Formula & Space group & Case & Functional & Remark & Result \\
\hline
TiAl & P4/mmm & randomly placed Ti vacancies, 5.9 per 100 lattice sites, or 12% of the Ti sites, atoms at rest, averaged over directions & r2SCAN + Kubo-Greenwood on PBEsol geometries & not checked against measurements; a cell changed shape, which a film might not allow & ρ$_{0}$ 90.4 micro-ohm cm; specific residual resistivity of the defects ρ$_{0}$/c 15 μΩ cm per % of sites \\
OH-terminated amorphous SiO$_{2}$ (4.1 OH nm⁻²) & - & (benzene)(1,3-cyclohexadiene)ruthenium adsorbed, surface cell area 1.45 nm² & transition-state theory on r2SCAN+rVV10 & not checked against measurements; one patch of a glass that a learned potential made; the slab has a lower form & Arrhenius activation energy for molecular desorption (250 °C) 0.95 eV; log10 of the prefactor of molecular desorption in s⁻¹ at 250 °C 17.9; log10 of the rate constant for non-dissociative desorption in s⁻¹ at 150 °C 6.6; log10 of the rate constant for non-dissociative desorption in s⁻¹ at 250 °C 8.8; log10 of the rate constant for non-dissociative desorption in s⁻¹ at 350 °C 10.2; log10 of the rate constant for non-dissociative desorption in s⁻¹ at 450 °C 11.2 \\
amorphous indium gallium oxide with an atomic In:Ga ratio of 1:5 & - & O atom (bonded to 3 Ga; 3.43 Å from the defect) at an O vacancy (charge +2; the missing O was bonded to 3 Ga; nearest metals Ga at 2.1 Å, Ga at 2.6 Å, Ga at 2.7 Å, Ga at 3.1 Å and Ga at 3.4 Å) & r2SCAN meta-GGA & not checked against measurements; a learned potential made the glass; includes a lasting rearrangement of the glass; without the cell's charged background, about 0.2 eV higher per unit of positive charge; with the core hole its sign may differ & initial-state O 1s core-level binding energy shift relative to the O average in the defect-free film -0.62 eV; initial-state O 1s core-level shift (CLS) from the same atom's binding energy in the pristine structure -0.33 eV \\
amorphous InGaZnO$_{4}$ with a low mass density of 5.53 g cm⁻³ & - & O atom (neighbours Ga at 1.83 Å (which has 4 O), In at 2.19 Å (6 O), In at 2.21 Å (6 O)), quenched configuration 3, free of defects, after an energy-lowering rearrangement, broadening width 1 eV, measured ZnO peak used as the energy calibration standard & r2SCAN with half a core hole & such values missed their lab check; a learned potential made the glass & leading-edge position of the O K-edge XAS at σ$_{abs}$ = 0.25 Mb 531.34 eV; E$_{centroid}$ (O K-edge XAS, 528–548 eV) 538.44 eV; O K-edge XAS peak position (1st of 2 peaks) 533.9 eV; absorption peak position E$_{peak}$ at the O K edge (peak 2 of 2) 539.0 eV \\
amorphous HfO2 with 6.7 OH per nm² & - & HfCl4 adsorbed on a full inhibitor layer of HCOOH (bound by HCOOH + OH* → CHO2* + H2O; 6.7 per nm²), less one molecule per cell,, 1.19 nm² cell, gas at 10 Pa & transition-state theory on rev-vdW-DF2//r2SCAN+rVV10 & not checked against measurements; one patch of a glass that a learned potential made; with estimated vibrations & log10 of the fractional coverage of physisorbed or chemisorbed intact molecules in equilibrium with the gas at 250 °C, not counting reactions -3.8 \\
sinoite (N$_{2}$OSi$_{2}$) & - & V$_{\mathrm{N}}$, charge -2, spin 1/2, about C1 symmetry, nucleus: O with 2 Si at 1.61 to 1.68 Å, 3.44 Å from the atom with the most spin & DD-PBE0 on HSE06 geometries & - & Fermi contact hyperfine coupling a$_{iso}$ of ¹⁷O -9.58 MHz; ¹⁷O axial hyperfine parameter b with A∥ = a + 2b -2.79 MHz; quadrupolar coupling constant χ of oxygen-17 -4.54 MHz; local spin population from Voronoi analysis 0.018 electrons \\
gaseous La(SMe)3 & - & name: tris(methanethiolato)lanthanum & ωB97X-D3(BJ) & - & E$_{ZPE}$ 3.185 eV \\
a-InGaZnO (In:Ga:Zn = 1:3:2) & - & In atom (bonded to 5 O; 2.65 Å from the defect) at an O vacancy (charge +2; the missing O was bonded to 1 In and 2 Ga; nearest metals Ga at 2.2 Å, In at 2.6 Å, Ga at 3.0 Å, Zn at 3.4 Å and In at 3.5 Å) & HSE06 on r2SCAN geometries & such values missed their lab check, which had only other elements; a learned potential made the glass; includes a lasting rearrangement of the glass & indium-115 quadrupolar coupling C_Q 462 MHz \\
CH3C adsorbed on Ru/Si-terminated CsCl-type RuSi(110) & - & - & rev-vdW-DF2 & - & net Bader charge of the adsorbate -0.95 e; work function change upon adsorption at one adsorbate per 0.97 nm² -0.29 eV; highest-frequency harmonic mode of the adsorbate 2969 cm⁻¹ \\
Hf$_{0.5}$Zr$_{0.5}$O$_{2}$ with the monoclinic P21/c structure, Al acceptors on 6.25% of the cation sublattice, O-site vacancies (1.56%) providing charge compensation & - & coherent with the (111) plane of the polar phase at -2% biaxial strain, in its own most stable orientation, one SQS supercell (Hf$_{15}$Zr$_{15}$Al$_{2}$O$_{63}$) & HSE06 on r2SCAN+rVV10 geometries & not checked against measurements; the polar phase is strongly distorted; the monoclinic phase is strongly distorted & highest occupied level relative to that of the polar Pca2_1 film, aligned at the anions -0.10 eV; CBM relative to the polar Pca21 film's CBM, anion-aligned 0.21 eV \\
free pair of neutral nitrogen and rhodium atoms & - & b = 0 trajectory on the lowest electronic state found, as a function of relative translational energy & scalar-relativistic CCSD(T) & not checked against measurements & closest-approach distance at 1000 eV 0.4269 Å; closest-approach distance at 3000 eV 0.2773 Å \\
NiSi & #62 & freestanding 0.17-nm-thick (010)-oriented thin film, conduction along [100] at 300 K, thickness of 1 atomic plane & PBEsol on rescaled r2SCAN geometries & not checked against measurements; as cut, the layer is separate chains rather than a bonded sheet; partly reconstructed from the ideal cut & width-normalized ballistic conductance 2.15 G₀/nm; Sharvin conductance per unit area 0.999 ×10¹⁵ S/m²; ballistic conductance per area normalized to the bulk value 1.53; electrical conductivity normalized to the bulk value for the same constant relaxation time 0.880 \\
TiO$_{2}$ (rutile) & - & (110) film at -0.5% biaxial strain, space group Cmmm, the ideal rutile cell's axes a ≤ b & DFT-LDA & not checked against measurements & lattice parameter a 4.544 Å; unit-cell dimension b 4.544 Å; lattice constant c 2.904 Å; volume per formula unit 29.99 Å^3; maximum deviation of the cell angles from 90° 0.4 ° \\
H-covered Si(110) & - & neutral Sn atom on Si's site, 1.25 nm² cell & r2SCAN+rVV10 & its k-points omit Γ, so the gap may be too wide & highest occupied level of the slab (with Sn in the third atomic layer, relative to vacuum) -5.00 eV; lowest unoccupied level of the slab (with Sn in the third atomic layer, relative to vacuum) -3.52 eV; highest occupied level of the slab (with Sn in the fourth atomic layer, relative to vacuum) -4.99 eV; lowest unoccupied level of the slab (with Sn in the fourth atomic layer, relative to vacuum) -3.51 eV \\
gas-phase dissociation CrO2H2⁺ (rearranged) → CrO2H⁺ (rearranged) + H & - & - & ωB97M-V//ωB97X-D3(BJ) & not checked against measurements; unsure, as CCSD(T) disagrees; the double hybrid and the other functionals disagree & dissociation energy D_0 1.40 eV \\
loss of NH$_{2}$ from WF$_{4}$(NH$_{2}$) to give WF$_{4}$ in the gas phase & - & - & ωB97M-V//ωB97X-D3(BJ) & not checked against measurements & D_0 3.55 eV \\
CH$_{2}$C(O)O/Ir(111) adsorption system & - & - & optB88-vdW//rev-vdW-DF2 & the same calculation in rev-vdW-DF2 missed its lab check & reaction energy to form it from the gases CH$_{4}$, H$_{2}$O and H$_{2}$ 2.21 eV \\
a 5-atom Pt cluster on Si(111), with one CH3 on each top Si atom & - & lowest heaped or upright form & r2SCAN+rVV10 & - & shortest Pt-Pt internuclear distance in the cluster 2.46 Å; closest contact with a surface H atom 1.77 Å; q$_{B}$(cluster) -0.22 e; Hirshfeld net spin population N↑ − N↓ of the cluster 0.1 μ_B; cluster–support adhesion energy, E$_{adh}$ (gas-phase cluster fixed in the adsorbed geometry as reference, positive for binding) 2.04 eV \\
H-covered, 2×2-reconstructed In$_{0.5}$Ga$_{0.5}$P(001) surface & - & reaction SiH4(g) + H* → SiH3* + H2(g) (exchange with a surface group; the molecule's H atom bonds to the surface group's H atom, and the rest of the molecule stays on the surface) at a surface P atom, one H atom per surface dimer, 1.28 nm² supercell & transition-state theory on ωB97M-V//r2SCAN+rVV10 & not checked against measurements; one random arrangement of the alloy & log10 of the reaction rate per free site in s⁻¹ from the gas at 1 Torr and 400 °C -10.5; log10 of the reaction rate per free site in s⁻¹ from the gas at 1 Torr and 550 °C -8.1; log10 of the reaction rate per free site in s⁻¹ from the gas at 1 Torr and 700 °C -6.4; log10 of the rate constant in s⁻¹ from the adsorbed state at 400 °C -4.0; log10 of the rate constant in s⁻¹ from the adsorbed state at 550 °C -1.3; log10 of the rate constant in s⁻¹ from the adsorbed state at 700 °C 0.6 \\
gas-phase dissociative electron attachment e⁻ + Hf(OMe)4(PH3) → Hf(OMe)3(PH3) + OCH3⁻ & - & - & PBE0-D3(BJ)//ωB97X-D3(BJ) & not checked against measurements & thermochemical reaction threshold ΔE(0 K) 3.36 eV \\
bilayer of GaSe-type In2SSe (S-In-In-Se from the bottom) on InSe midway between AbbA BccB and AbbA CaaC stacking & - & anion positions in capital letters, lowest plane first, strained to remove the lattice mismatch & HSE06-D3(BJ) on r2SCAN+rVV10 geometries & not checked against measurements & change in electrostatic potential from the bottom vacuum to the top vacuum 159.5 mV \\
ring-opening reaction of cyclo[C(O)CCHCHCHCCH$_{2}$CH$_{2}$]* to adsorbed CCHCHCHCCH$_{2}$CH$_{2}$CO over Rh(211) & - & - & optB88-vdW//rev-vdW-DF2 & the same calculation in rev-vdW-DF2 missed its lab check & forward activation barrier from the adsorbed reactant 1.03 eV \\
the aqueous equilibrium [BiF(H2O)7]²⁺ + F⁻ ⇌ [BiF2(H2O)5]⁺ + 2 H2O & - & - & r2SCAN-D4/SMD//B3LYP-D4 with 12 explicit outer waters & the same calculation in ωB97M-V/SMD missed its lab check; the method's mean absolute error on like measurements is 1.9 log units & common logarithm of the equilibrium binding constant at 25 °C 3.5 \\
the reaction Ru(acac)3* → Ru(CH3C(O)CHC(CH2)O)(acac)2* + H* on Ru(0001) precovered with 5.0 H per nm² & - & 1.59 nm² cell, acac: acetylacetonate & harmonic transition-state theory on optB88-vdW//rev-vdW-DF2 & the same calculation in rev-vdW-DF2 missed its lab check on clean surfaces' barriers; the search may have missed a lower arrangement of the layer; any barrier to entering the layer is left out; may be too fast, as any rise to the separated fragments isn't counted & log10 of the reactive uptake coefficient at 300 °C, excluding site blocking by the layer 0.0 \\
gaseous SnH2(NCMe)⁺ & - & doublet, cation of: (acetonitrile)dihydridotin & ωB97X-D3(BJ) & - & E$_{ZPE}$ 1.627 eV \\
Si$_{2}$W & #139 & Si randomly substituted for W, W-site fraction 10%, overall site fraction 3.2/100 & DFT (PBEsol) & - & closest W···W contact 3.08 Å; minimum interatomic distance r$_{min}$ for W-Si pairs 2.53 Å; closest Si···Si contact 2.35 Å \\
Si$_{2}$Ti & #70 & He$_{\mathrm{i}}$, another low-lying configuration, helium surrounded by 2 titanium and 1 silicon atoms, 1.34 Å from the nearest silicon position in the pristine host & r2SCAN meta-GGA & - & He LVM energy (lowest of 3 modes, fixed host) 50 meV; He vibrational energy ħω (middle of three modes, frozen host lattice) 61 meV; highest of the three localised-mode energies of helium (frozen host) 106 meV \\
Ca$_{2}$Na$_{2}$O$_{10}$Ta$_{3}$ & #139 & r2SCAN-relaxed structure & r2SCAN meta-GGA & - & average Fermi velocity 6.58 ×10⁵ m/s \\
wurtzite-type Al$_{0.75}$Sc$_{0.25}$N with gadolinium substituted on 4.17% of the cation sites & - & zero pressure, one Al$_{34}$Sc$_{12}$Gd$_{2}$N$_{48}$ SQS & DFT (PBEsol) & the same calculation in r2SCAN+rVV10 missed its lab check & thickness-mode electromechanical coupling coefficient kt² 17.2 % \\
β-Si$_{3}$N$_{4}$(0001) surface with 6.0 NH$_{2}$ and 6.0 NH groups per nm² & - & C atom (in C7H13N2Zr; bonded to H, 2 C and Zr; one of 5 alike) of the adsorbed product of the step N-Zr(C5H5)(NMe2)2* + NH3 → N-Zr(C5H5)(NH2)(NMe2)* + HNMe2 (earlier: ZrCp(NMe2)3 binds at N-H and loses NMe2 as HNMe2), coverage 0.67 × 10¹⁴ cm⁻² & PBEsol ΔSCF on r2SCAN+rVV10 geometries & not checked against measurements; the product may have lower forms & core-level C 1s binding-energy shift (relative to C bonded to H, 2 C and Zr in gaseous ZrCp(NMe2)3) -0.95 eV \\
gas-phase reaction GaH3(py) → GaH3 + pyridine & - & py: pyridine & a collision-limit estimate on ωB97M-V//PBE0-D3(BJ) & not checked against measurements & upper bound on log10(k∞/s⁻¹) at 200 °C 6.7; upper bound on log10(k∞/s⁻¹) at 300 °C 8.4; upper bound on log10(k∞/s⁻¹) at 400 °C 9.6 \\
monoclinic (P21/c) Hf0.75Zr0.25O2 with Ga on 6.25% of the cation sites and compensating vacancies on 1.56% of the O sites & - & stress-free, one quasi-random Hf23Zr7Ga2O63 cell & r2SCAN+rVV10 & - & mean BEC of Ga 3.48 e; mean BEC of Hf 5.12 e; mean BEC of Zr 5.19 e; mean BEC of O -2.56 e \\